First-principles data

Within DFT-r2SCAN, Al2Au7Cd (011) (P2_1, #4) (remark: perhaps lowered by a distortion) is found to have a surface energy of 0.81 J/m².
Within DFT-r2SCAN, the (11-21) surface of Ta2V3Si (P63/mmc) is found to have a surface energy of 2.73 J/m².
The (21-30) surface of wurtzite MgTe (P63mc) was studied in r2SCAN+rVV10, where its surface energy equals 0.44 J/m².
Within DFT-r2SCAN, the (100) surface of Rb2CdSiSe4 (I-42m) is found to have a surface energy of 0.24 J/m².